Formula	Space group	Theory	Remark	Maximum zone-center phonon frequency (no LO-TO splitting) [cm-1]
UPd2Al3	P6/mmm	PBEsol	not the ground state; without LO-TO splitting	474
Pd3Sb2Sn3	R-3m	PBEsol	without LO-TO splitting	218
CeK3Sb2S8	P21/c, #14	MACE-MPA-0 (machine-learned potential)	without LO-TO splitting	386
HfAl2BaO6	R-3, #148	PBEsol	without LO-TO splitting	657